Simulation summary

interstitial Si near the interface of Si4O5N2 on Si(001), in a-Si4O5N2, 0.3 Å from interface 1, nearest neighbours 1 N + 3 Si (q = +2) and 1 O + 2 Si (q = -2) by HISS (remark: one site in one model; includes a wider rearrangement of the stack; the defect moves or rebonds away from this site; a charge may be bound only by the small cell; the same calculation in HSE06 missed its lab check) -> Hubbard U of the defect level, U_eff, with q = -1 as the middle charge state -1.13 eV
AlMo3 (space group Pm-3n, cubic), vacancy-mediated migration of Co, occupying the Mo lattice site, associated with a missing Mo atom by DFT (r2SCAN) -> Bader charge of Co in the lowest-energy configuration -0.66 e, local magnetic moment on Co in the most stable configuration 1.27 μ_B, ground-state relaxation volume -8.0 Å³, nearest cobalt-molybdenum separation in the lowest-energy state 2.47 Å, nearest cobalt-aluminum separation in the lowest-energy state 2.64 Å
RuTi (space group Pm-3m, No. 221), titanium-site potassium by optB86b-vdW on r2SCAN geometries (remark: not checked against measurements; may not be converged with the cell's size) -> K impurity formation energy, referenced to bulk K and bulk Ti 6.29 eV
HfO2 (space group Pca21), C on O's site, on the O site with 4 Hf neighbours at a mean 2.18 Å, net spin 0 μB at charge +6 and 1 μB at charge +5, in a metastable form at charge +6 by DD-r2SCAN (remark: it has rearranged away from the named sites; one charge is never the lowest (negative U); an unsure charge correction; a lower structure may be missing; such values missed their lab check) -> luminescence band width at 0 K for capture of an electron by the defect with charge +6 0.54 eV
3C-SiC (space group F-43m), Fe on Si's site, 3C polytype, charge +2, spin 1, about Td symmetry, nucleus: Si with 4 C at 1.87 to 1.92 Å, 3.11 Å from the atom with the most spin, mean of 12 alike by PBEsol on HSE06 geometries (remark: may be spin-contaminated) -> N↑ − N↓ in the atom's Voronoi cell 0.013 electrons
Ti(CH3CH(CH3)O)4 adsorbed on Si-terminated C54-TiSi2(111) precovered with 7.7 CH3 per nm², slab cell with a surface area of 1.82 nm² by RPBE//rev-vdW-DF2 (remark: the same calculation in rev-vdW-DF2 missed its lab check on clean surfaces; the surface itself rearranges; an adsorbed state may be short-lived; the clean surface was searched harder than the layer; it binds differently on the clean surface) -> shift in adsorption energy vs. the clean surface (positive if weaker) 0.18 eV
zircon (ZrSiO4), F–H defect pair (F_O–H_i), charge 0, atom: O with 1 Si at 1.65 Å and 2 Zr at 2.11 to 2.17 Å, 2.2 Å from the defect by r2SCAN ΔSCF (remark: such values missed their lab check) -> O 1s core-level shift (CLS) referenced to the ideal bulk crystal -0.49 eV, O 1s BE shift due to initial-state effects, relative to the perfect lattice -0.38 eV, screening contribution to the O 1s binding-energy shift with respect to the pristine crystal -0.11 eV
Pca2₁ Hf0.5Zr0.5O2 with 6.25% Al on cation sites and 3.12% H on anion sites, zero stress, single Hf15Zr15Al2O62H2 SQS cell, homogeneous polarization switching with polar and spacer layers interchanged by DFT (LDA) (remark: not checked against measurements; the saddle didn't fully converge) -> ΔEsw (switching barrier) 50.5 meV per formula unit
α-cristobalite SiO2 (101) slab, NH2 coverage 4.9 nm⁻², etch step (*O)3Si(OH) + H2O(g) → (*O)2Si(OH)2 + *OH (H2O breaking the Si-O back bond, with a neighbouring group of the surface as the proton's relay), A_cell = 1.63 nm² by HSE06-D3(BJ)//r2SCAN+rVV10 (remark: r2SCAN+rVV10 missed its lab check on barriers; a higher saddle may lie on the way; the surface is metastable, as it has a lower form) -> ΔE‡ relative to the adsorbed reactants 1.84 eV, saddle-point energy relative to the separated-reactant asymptote 1.30 eV, backward activation energy Ea,b 1.25 eV
pristine GaN (10-10) facet, C atom (bonded to O and Co, and to N of the surface) of intact adsorbed CoCp(CO)2, adsorbate coverage of 1.01 per nm² by HSE06 ΔSCF on r2SCAN+rVV10 geometries (remark: its lab check passed, but had no case like this; less sure, as electrons probably drifted into a level that the hole pulls down) -> C 1s core-level binding energy (CLBE, from the surface's pre-adsorption vacuum level, aligned to one measured peak) 292.14 eV
amorphous In-Zn-O with In:Zn = 5:1, In atom (neighbours O at 2.08, 2.13, 2.17 and 2.20 Å; H at 1.86 Å; nearest metal In at 3.15 Å; 1.86 Å from the defect) at an O vacancy holding one H (charge +1; as H on metal; the missing O was bonded to 3 In; nearest metals In at 2.0 Å, In at 2.0 Å, In at 2.2 Å, Zn at 3.3 Å and In at 3.6 Å) by DFT (r2SCAN) (remark: not checked against measurements; a learned potential made the glass; without the cell's charged background, about 0.2 eV higher per unit of positive charge; with the core hole its sign may differ) -> In 1s binding energy shift in the initial-state approximation, relative to the In mean in the pristine film 0.65 eV, initial-state In 1s core-level shift (CLS) from the same atom's binding energy in the pristine structure 0.56 eV
baddeleyite (ZrO2), Zr-site vanadium, charge 0, spin 1/2, about C1 symmetry, nucleus: O with 1 V at 1.76 Å and 2 Zr at 2.27 to 2.28 Å, 1.76 Å from the atom with the most spin by hybrid DFT (HSE06) -> spin-up minus spin-down p occupation in the atom's PAW sphere -0.046 electrons
bilayer of GaSe-type Ga2SSe (S-Ga-Ga-Se from the bottom) on HfS2 in AbC CbbC stacking, sites labeled bottom to top, uppercase for anions and lowercase for cations, strained to the same lattice parameter by DFT (LDA) (remark: not checked against measurements) -> energy relative to AbC AccA stacking 59.77 meV per unit cell, interlayer gap Δz between the interfacial atomic planes 3.527 Å, Δφ (electrostatic potential in vacuum, above minus below) 383.8 mV
ZrSi2 (space group Cmcm, orthorhombic) by PBEsol on r2SCAN geometries -> heat of formation -0.76 eV/atom; vs experiment: formation enthalpy -159.4 kJ/mol, or -0.5507 eV/atom (orthorhombic, 298 K)
one Tl interstitial in FSG (SiOF) with 7% F, lowest-energy site per supercell, averaged over supercells by r2SCAN+rVV10 on r2SCAN geometries (remark: not checked against measurements; the glass is a bond-switching model) -> (1+/0) thermodynamic transition level above the valence band edge 5.29 eV
surface reaction CCCHO_ads → CHCC_ads + O_ads on single-crystal Ir(100) by rev-vdW-DF2 (remark: this method missed its lab check) -> activation energy from the adsorbed reactant 0.88 eV
gas-phase dissociative electron attachment e⁻ + BCpMe2 → BCpMe⁻ + CH3 by r2SCAN-D4//ωB97X-D3(BJ) (remark: not checked against measurements) -> 0 K thermochemical limit for the reaction 2.79 eV
GaAs(110) with one OH on each surface Ga atom and one H on each surface As atom, C atom (in C2H5Zn; bonded to 3 H and C) of the adsorbed product of the step O-H* + ZnEt2 → O-ZnEt* + C2H6, adsorbate coverage of 0.74 per nm² by HSE06 ΔSCF on r2SCAN+rVV10 geometries (remark: its lab check passed, but had no case like this; the surface is metastable, as it has a lower form; the product may have lower forms) -> C 1s core-level binding energy (CLBE, from the surface's pre-adsorption vacuum level, aligned to one measured peak) 289.25 eV
wurtzite AlN, B–Zr defect pair (B_Al–Zr_Al), charge -1, spin 1, about Cs symmetry, nucleus: N with 4 Al at 1.87 to 1.91 Å, 3.74 Å from the atom with the most spin, mean of 2 alike by hybrid DFT (HSE06) (remark: sensitive to the k-mesh) -> isotropic ¹⁴N hfcc 10.4 MHz, axial part b of the ¹⁴N hyperfine interaction (A∥ = a_iso + 2b) 0.73 MHz, e²Qq/h (¹⁴N) 0.30 MHz, quadrupole asymmetry parameter 0.39, N↑ − N↓ in the atom's Voronoi cell 0.044 electrons, s-orbital spin population in the atom's PAW sphere 0.007 electrons
HfZrO4 (space group Pc), Mg on Hf's site next to interstitial H, net spin 1 μB at charge 0 and 0 μB at charge -1, in a metastable form at charge -1 by DD-r2SCAN (remark: one charge is never the lowest (negative U); such values missed their lab check) -> vertical optical emission energy, conduction band to defect, charge 0 before capture 3.42 eV
nitrided SiO2 on the (0001) and (000-1) faces of 4H-SiC, Si atom (bonded to 1 H at 1.46 Å, 2 O at 1.62 to 1.65 Å and 1 N at 1.72 Å; bonded to the added H; 1.8 Å into the amorphous SiO2 from the interface at the Si face (0001) of 4H-SiC) at an O vacancy with added 2 H (charge 0; 1.3 Å into the amorphous SiO2 from the interface at the Si face (0001) of 4H-SiC) in a stack by PBEsol ΔSCF on HSE06 geometries (remark: atoms' shifts narrowly missed their lab check; one small model of the interface; the frozen core made Si's shifts 12% too large in test molecules; includes this model's interface dipole) -> Si 2p core-level shift relative to the mean binding energy inside defect-free 4H-SiC 1.16 eV, Si 2p core-level shift in the initial-state approximation, relative to the average for atoms inside the 4H-SiC in the absence of the defect 0.18 eV, core-hole relaxation contribution to the Si 2p chemical shift vs. the defect-free 4H-SiC interior average 0.98 eV
HfSiO4 (space group I4_1/amd, tetragonal), P–Y defect pair (P_Si–Y_Hf), charge +1, spin 1/2, about Cs symmetry, nucleus: O with 1 Si at 1.60 Å and 2 Hf at 2.13 to 2.29 Å, 2.67 Å from the atom with the most spin, mean of 2 alike by hybrid DFT (HSE06) (remark: the sign means little, as η is near 1) -> ¹⁷O CQ 2.44 MHz, quadrupole asymmetry parameter 0.96
ruthenium (0001) bearing a complete H adlayer in the fcc positions, Al atom (bonded to C and 2 Cl, and to Ru of the surface) of intact adsorbed AlMeCl2, adsorbate coverage of 0.99 per nm² by RPBE ΔSCF on r2SCAN+rVV10 geometries (remark: not checked against measurements) -> core-level Al 2p3/2 binding-energy shift (relative to Al bonded to C and 2 Cl in gaseous AlMeCl2, after adding the adsorbate-free surface's work function) -3.32 eV
10-cation-layer free-standing (010) slab of C2/m θ-Al2O3, H2O adsorbed on both surfaces at 3 per 64 Å² each, indexed to lattice parameters 11.8, 2.9 and 5.6 Å by r2SCAN+rVV10 (remark: not checked against measurements) -> cation layer 1 effective coordination number (layers numbered from the surface, mean of top and bottom) 4.1, cation layer 2 effective coordination number (layers numbered from the surface, mean of top and bottom) 4.9, cation layer 3 effective coordination number (layers numbered from the surface, mean of top and bottom) 4.8, cation layer 4 effective coordination number (layers numbered from the surface, mean of top and bottom) 4.9, cation layer 5 effective coordination number (layers numbered from the surface, mean of top and bottom) 4.9
CH3CCH on Al-terminated NiAl(100) by RPBE//rev-vdW-DF2 (remark: the same calculation in rev-vdW-DF2 missed its lab check on binding energies) -> adsorption Gibbs free energy ΔG_ads(T, p) at T = 200 °C and p = 10 Pa, harmonic approximation -0.84 eV, adsorption Gibbs free energy ΔG_ads(T, p) at T = 300 °C and p = 10 Pa, harmonic approximation -0.57 eV, adsorption Gibbs free energy ΔG_ads(T, p) at T = 400 °C and p = 10 Pa, harmonic approximation -0.30 eV
amorphous In-Ga-Zn oxide (In:Ga:Zn = 1:2:1), O atom (bonded to 1 In, 2 Ga and 1 Zn; 2.98 Å from the defect) at interstitial H (charge -1; as H on metal; nearest metals Ga at 1.5 Å, Zn at 2.3 Å, Ga at 3.1 Å, Ga at 3.2 Å and Ga at 3.2 Å) by DFT (r2SCAN) (remark: such values missed their lab check; a learned potential made the glass; usually not the lowest form at this charge) -> ¹⁷O quadrupolar coupling constant C_Q 2.56 MHz, η (EFG) 0.31
aqueous etch step in which water, assisted by NH3, cleaves the Si-Si bond of the Si cluster model Si(SiH3)3-SiH3, 3 extra explicit H2O, [etchant] = 1 M, associative pathway by PBE0-D3(BJ)/SMD//B3LYP-D4 (remark: this method missed its lab check; in ωB97M-V/SMD it lies below a neighboring minimum, so is no barrier from that side) -> ΔG‡ for H transfer via TS3 measured from the separated reactants at 25 °C 90.2 kJ/mol
diamond cubic Si (space group Fd-3m, cubic), S–Sb defect pair (S_Si–Sb_Si), overall spin moment 0 μB when the defect charge is +1, 1 μB when it is 0 by DFT (r2SCAN) (remark: it has rearranged away from the named sites; depends on the cell's size) -> ΔQ in the one-dimensional configuration coordinate diagram (+1/0) 0.51 amu^½ Å, ΔR_max between charge states +1 and 0 0.06 Å
clean (111) surface of platinum, surface Pt atom (bonded to H and 9 Pt; 0.2 Å above the adsorbate-free surface's top heavy atom) beside reacted HCl (split into Cl (on Pt) and H (on Pt)), adsorbate coverage of 0.94 per nm² by r2SCAN ΔSCF on r2SCAN+rVV10 geometries (remark: other products may be lower) -> EB(Pt 4f7/2) (EF = 0, calibrated to one experimental line) 71.66 eV, Pt 4f7/2 core-level shift with respect to the substrate line 0.60 eV, initial-state Pt 4f7/2 chemical shift referenced to the substrate signal 0.12 eV, final-state contribution to the Pt 4f7/2 core-level shift relative to the substrate peak 0.48 eV
W segregant at the N-terminated Cu(111)/WC-type TaN(0001) coincidence interface, 1 solute per 0.66 nm², 4:3 surface unit cell match, twist angle 30°, TaN strain -0.6% and -0.6% by RPBE (remark: not checked against measurements; an idealized interface, with no sites tried inside the TaN; the two sides sheared, so it depends on the coverage) -> lowest segregation energy, referenced to a substitutional site in bulk Cu (negative values favour segregation) -2.39 eV
2×2 adatom structure of clean Ge(111), reaction InCl3(g) → InCl2* + Cl* (dissociative adsorption; InCl2 goes to the Ge rest atom and Cl to the Ge adatom) at an adatom and the nearest rest atom (bare Ge and bare Ge), in-plane supercell area 1.66 nm² by r2SCAN+rVV10 (remark: this method missed its lab check on barriers; the saddle may be that of another motion) -> forward reaction barrier from the adsorbed state 0.36 eV, ΔETS with reactants at infinite separation as reference -1.72 eV, ΔE‡_rev 0.01 eV
amorphous In-Ga-O with In:Ga = 1:5, O atom (bonded to 1 In and 2 Ga; 3.52 Å from the defect) at interstitial H (charge -1; as H on metal; nearest metals Ga at 1.5 Å, Ga at 2.6 Å, Ga at 2.7 Å, In at 2.8 Å and Ga at 3.1 Å) by DFT (r2SCAN) (remark: such values missed their lab check; a learned potential made the glass; usually not the lowest form at this charge; includes a lasting rearrangement of the glass) -> ¹⁷O quadrupolar coupling constant C_Q 3.76 MHz, η (EFG) 0.53